According to r2SCAN ΔSCF on r2SCAN+rVV10 geometries, a surface O atom (bonded to 3 Hf; 1.7 Å below the surface's top heavy atom; one of 4 alike) of HfO$_{2}$(001) (monoclinic, fluorinated, bridging F: 7.6 nm⁻²) (remark: its lab check passed, but had no case like this; one of several forms of this termination; the surface is metastable, as it has a lower form) has an O 1s CEBE (vs. vacuum, calibrated to one measured line) of 536.38 eV, a ΔBE(O 1s) vs. the substrate peak of -0.05 eV, an initial-state term of ΔE$_{B}$(O 1s) relative to the substrate line of -0.26 eV and a core-hole screening contribution to the O 1s BE shift relative to the substrate signal of 0.21 eV.

According to HISS, oxygen interstitial (O_i) in a-In-Ga-Zn-O with In:Ga:Zn = 10:1:1 (site geometry at q = 0: peroxide, O(1)–Zn 2.10 Å, O(1)–In 2.28 Å, O(2)–In 2.18, 2.19, 2.37 Å, E$_{F}$ = E$_{C}$, ½O$_{2}$ reference) (remark: a learned potential made the glass; not checked against measurements, and a related check on crystals missed; one site in one model) has a charged-state formation energy (q = 0) of 0.99 eV.